Formula & Symmetry & System & Functional & Remark & Result \\
\hline
PbSi$_4$C & Imm2 & -1.2% uniaxial strain along [010] & DFT-LDA & - & density of states N(E) averaged over approximately E$_F$ ± 0.2 eV 0.283 states/eV per atom; energy difference ΔE with respect to the unstrained lattice 1.106 meV per atom; uniaxial stress (+ tensile, − compressive) -1.475 GPa \\
BaPd$_4$O$_8$ & R-3m & on the lattice of BaNi4O8 & PBEsol+SOC & doubtful: a missing or small moment may come from starting with too little spin, or none & calculated energy gap 0.00 eV \\